| crystal | symmetry | system | method | remark | result |
|---|---|---|---|---|---|
| Cu(111) (clean surface) | - | ordered monolayer of the carboxylic acid C13H23F3O2 (R-COOH → RCOO* + ½ H2, R = 12,12,12-trifluorododecyl), 3.64 molecules per nm², 1 per cell | optB88-vdW on rev-vdW-DF2 geometries | this kind of calculation missed its lab check; such changes were mostly too negative; noisy by about 0.05 eV | work function shift relative to the uncoated surface -0.14 eV |
| Zr(NMe2)4 adsorbed on bare Ru(0001) | - | coverage 0.99 per nm², intact | r²SCAN+rVV10 | - | shortest bond length between an Zr atom of the adsorbate and an Ru atom of the surface 2.86 Å; shortest bond length between an N atom of the adsorbate and an Ru atom of the surface 2.22 Å; largest adsorption-induced change in Zr-N bond length 0.109 Å; largest adsorption-induced change in C-N bond length 0.020 Å; largest adsorption-induced change in C-H bond length 0.020 Å |
| aqueous-phase attack of the H2PO4⁻ ion that cleaves the Si–N bond of SiF3-N(SiH3)2 (a cluster representing silicon nitride) | - | 3 further explicit waters, etchant at 1 mol/L, associative path | r²SCAN-D4/SMD//B3LYP-D4 | this method missed its lab check | free energy of the pre-reaction complex with respect to the isolated reactants at 25 °C 27.6 kJ mol⁻¹; ΔG‡(TS1) vs. separated reactants (Si–O formation, 25 °C) 34.7 kJ mol⁻¹; G(first intermediate, adduct) − G(separated reactants) at 25 °C 30.5 kJ mol⁻¹; ΔG(separated reactants → TS2) at 25 °C (H transfer) 26.6 kJ mol⁻¹; ΔG(IM2) relative to isolated reactants (adduct, T = 25 °C) -23.2 kJ mol⁻¹; free-energy change at 25 °C on going from the isolated reactants to the third transition state (formation of the Si-O bond) 12.6 kJ mol⁻¹ |
| ZnInGaO4 | R3m, no. 160 | B_In | r²SCAN with HSE06 band edges | the carriers may be the host's own; a charge may not be stable; the host's gap may be too narrow; the carriers probably lie mostly on the host's atoms | (0/2+) thermodynamic transition level above the valence band edge 0.64 eV; (0/2+) thermodynamic transition level below the conduction band edge 2.38 eV |
| ZB Al0.83Sc0.17N containing 2.08% indium (cation basis) | - | stress-free, one quasi-random Al39Sc8InN48 cell | DFT (PBEsol) | not checked against measurements | lattice constant a 4.467 Å |
| a free-standing (001) film of 6 cation layers cut from tetragonal (P42/nmc) Hf0.5Zr0.5O2 | - | indexed on a 3.6 × 3.6 × 5.2 Å cell, Hf and Zr in alternate planes, with 2 NH3 taken up on each face per 26 Å² cell | LDA on r²SCAN+rVV10 geometries | not checked against measurements | ΔE_bulk of the parent phase relative to the m-phase (P21/c) 84.5 meV per cation |
| Zr5NiSb3 | P63/mcm, no. 193 | r2SCAN structure | r2SCAN meta-GGA | - | Sharvin conductance per unit area through the (0001) plane 0.623 ×10¹⁵ S/m²; Sharvin conductance per unit area through the (10-10) plane 0.269 ×10¹⁵ S/m²; Sharvin conductance per unit area through the (11-20) plane 0.270 ×10¹⁵ S/m²; Sharvin conductance per unit area through the (10-11) plane 0.528 ×10¹⁵ S/m² |
| TiO2 (rutile phase, 8-f.u. supercell, 3 Ti replaced with Zr) | - | one quasi-random cell, stress-free, space group Cm, the ideal rutile cell's axes a ≤ b | r²SCAN+rVV10 | this method missed its lab check; the cell is polar, so this may be a frozen ferroelectric's response; undoped rutile TiO2 comes out much too soft | a-axis soft-mode frequency 155 1/cm; soft phonon frequency for polarization along b 155 1/cm; c-axis soft-mode frequency 82 1/cm; a-axis soft-mode contribution normalized to the a-axis ionic dielectric constant 0.47; soft-mode dielectric strength normalised to the sum over all polar phonons (E ∥ b) 0.48; relative contribution of the soft mode to the lattice dielectric constant along c 0.14 |
| rearranged form of bare monoclinic HfO2(001), after adsorbing 17.1 HF per nm² | - | reaction HF(g) → HF(surface, split or whole), 1.05 nm² cell | RPA@PBEsol//r²SCAN+rVV10 | not checked against measurements; a rebuilt layer, which a real surface needn't reach | mean energy of reaction for building up this coverage from zero -1.33 eV |
| gas-phase dissociative ionization e⁻ + AlH(NMe3) → AlH⁺ + NMe3 + 2 e⁻ | - | - | CCSD(T)//ωB97X-D3(BJ) | not checked against measurements | thermochemical threshold at 0 K 9.04 eV |
| CH2CHCH adsorbed on Mo(110) already carrying 9.1 O adatoms per square nanometre | - | 1.75 nm² cell | rev-vdW-DF2 | - | net charge of the adsorbed species by Bader analysis -0.95 e; work function shift upon adsorption -0.26 eV; highest adsorbate normal-mode frequency (harmonic approximation) 3049 1/cm |
| amorphous Al2O3 surface with an OH density of 7.2 nm⁻² | - | pyridine adsorbed, 1.11 nm² cell | r²SCAN+rVV10 | includes a surface proton's move; one patch of a glass that a learned potential made; the slab has a lower form | closest N···Al contact, N of the molecule to Al of the surface 2.04 Å; net Bader charge on the adsorbed molecule 0.01 e |
| vacancy-compensated ZrO2:Y (space group Pca21, 6.25 at.% Y on a cation basis, 1.56% of O sites empty, dopants filling neighboring cation planes ⊥ c in turn) | - | stress-free, Zr30Y2O63 cell, single domain, axis 1 the long one and 3 along the polarization as counted from fluorite | DFT (PBEsol) | not checked against measurements | piezoelectric strain coefficient d33 -0.4 pm/V; piezoelectric strain coefficient d31 1.1 pm/V; piezoelectric strain coefficient d32 -4.6 pm/V; piezoelectric strain coefficient d15 -0.6 pm/V; piezoelectric strain coefficient d24 15.1 pm/V; d33,f (clamped film, along c) -1.73 pm/V |
| methylated a-SiO2 (SiOCH model) with 2.8 Si-CH3 and 1.4 OH per nm² | - | reaction CoCp(CO)2 → Co(C5H5)(CO)* + CO (CoCp(CO)2 = dicarbonyl(cyclopentadienyl)cobalt), 1.45 nm² cell | ωB97M-V//r²SCAN+rVV10 | r2SCAN+rVV10 missed its lab check on barriers; one patch of a glass that a learned potential made; the slab may have a lower form | activation barrier relative to the adsorbed state 1.85 eV; ΔE‡ relative to the separated reactants 1.03 eV |
| the gas-phase dissociative electron attachment e⁻ + Si(tBu)Cl2 → Si(tBu)Cl⁻ + Cl | - | - | B2GP-PLYP-D3(BJ)//ωB97X-D3(BJ) | not checked against measurements | thermochemical threshold at 0 K 2.48 eV |
| interstitial O at the coincidence interface of tetragonal MoSi2(110) with β-Si3N4(0001) | - | one solute atom per 0.53 nm², matched at 3:1 surface cells, rotated by 29.9°, Si3N4 strained by 3.1% and 2.8% | r2SCAN meta-GGA | not checked against measurements; an idealized interface, with no sites tried inside the Si3N4 | ground-state-site segregation energy from an interstitial site in bulk MoSi2 (negative if energetically favourable) -4.13 eV |
| Ti–ligand bond breaking in Ti(CH3CH(CH3)O)(NH3)* to produce Ti(NH3)* + CH3CH(CH3)O* on the N/Ti-terminated TiN(100) slab | - | - | harmonic transition-state theory on RPBE//rev-vdW-DF2 | a lower minimum than the products' lies just after the saddle | log10 of the reverse rate constant in s⁻¹ at 300 °C, per site at unit coverages 12.2 |
| tetragonal-phase (P4mm) BaTiO3(001) with SrO-terminated SrRuO3(001) top and bottom contacts shorted together | - | 17 cation planes thick, ending in TiO2, cubic perovskite SrRuO3 strained to fit the film, abrupt single-domain model, with Al in place of all the outermost cations at its top interface, polarized toward the top interface | RPBE on r²SCAN+rVV10 geometries | not checked against measurements; sensitive to spin | change in the top electron barrier on going from the stoichiometric to the off-stoichiometric interface 0.81 eV |
| Ge | - | Cu_Ge, charge -3, no free-carrier scattering | PBEsol (partly with r²SCAN force constants) + T-matrix and Boltzmann transport | the same calculation in r2SCAN missed its lab check on dopants that give free carriers; from a small supercell, whose images affect the defect strongly; the host's gap nearly or wholly closes in this functional; sensitive to a small gap between the defect's levels | 300 K lattice thermal conductivity at a defect density of 1E17 cm-3 49.9 W/(m K); phonon thermal conductivity at 300 K and a defect density of 1 × 10¹⁸ cm⁻³ 49.4 W/(m K); k_L (300 K, defect conc. 1e19 cm⁻³) 45.5 W/(m K); κ_ph (T = 300 K, N_def = 1 × 10²⁰ cm⁻³) 31.7 W/(m K); κ_ph (T = 300 K, n_def = 1 × 10²¹ cm⁻³) 14.3 W/(m K) |
| polar orthorhombic (Pca21) Hf0.5Zr0.5O2 with La on 6.25% of the cation sites and compensating vacancies on 1.56% of the O sites | - | (001) film at +3% biaxial strain, one quasi-random Hf15Zr15La2O63 cell, single domain, axis 1 the long one and 3 along the polarization as counted from fluorite | DFT-LDA | not checked against measurements | C11 207 GPa; C22 328 GPa; C33 312 GPa; C23 101 GPa; C13 68 GPa; C12 54 GPa |
| amorphous hydrogenated silicon carbonitride (a-SiCN:H) containing 39 at.% hydrogen (Si36N22C28H54 model) | - | reaction Si-N + H2 → Si-H + H-N of one molecule with one Si-N bond, at one 1.73 Å bond picked as typical, with the attacked Si bonded to 2 N and 2 C, and the leaving N to 1 H and 2 Si at angles of 121° and 123° to the bond, with the molecule beside it, before it reacts | r²SCAN+rVV10 | the glass is a bond-switching model | atoms-in-molecules (AIM) charge on the Si undergoing attack 2.97 e; net Bader charge on the departing N -1.98 e; q_Bader(attacking H of the molecule) -0.01 e; net Bader charge on the transferring H 0.01 e |
| uncovered Pt(111) substrate | - | one impact of a neutral 6.8 eV Xe atom, incident at 30° from the normal, on a line that passes 1.34 Å from Pt at the top and 1.09 Å from Pt at the top, slab at 0 K, depths below the host's highest atom, negative above it | r²SCAN molecular dynamics | one trajectory, not a mean | nearest-neighbor distance d_NN of the projectile at 1.3 fs 4.45 Å; nearest-neighbor distance d_NN of the projectile at 24 fs 3.77 Å; nearest-neighbor distance d_NN of the projectile at 44.4 fs 3.16 Å; nearest-neighbor distance d_NN of the projectile at 64.9 fs 2.59 Å; nearest-neighbor distance d_NN of the projectile at 87.4 fs 2.15 Å; nearest-neighbor distance d_NN of the projectile at 93 fs 2.13 Å |
| addition of H⁺ and Cl⁻ to neutral [MoOCl(OH)2(H2O)2] in water to form [MoOCl2(OH)(H2O)2] with elimination of H2O | - | - | PBE0-D3(BJ)/SMD//B3LYP-D4 with 12 explicit outer waters | not checked against measurements, and ωB97M-V/SMD's mean absolute error on binding constants is 1.8 log units | log10(K_eq) at T = 25 °C -0.5 |
| first transition state in the aqueous oxidation of the Si-Ge bond of SiH(OH)2-GeH3 (a cluster model of SiGe) by HO2⁻ | - | 3 further explicit waters, etchant at 1 mol/L, multistep oxidation; at this point: Si-O forms | B3LYP-D4/C-PCM | - | Si-Ge bond distance (bond to the leaving group) 2.395 Å; abs(ν_imag) 111 1/cm; length of the forming Si–O bond 2.346 Å; angle between the forming bond and the leaving-group bond 79 deg |